compound & symmetry & theory & volume [Å³/atom] \\
\hline
InO$_3$Sc & R3c, no. 161 & DFT (PBEsol) & 12.2 \\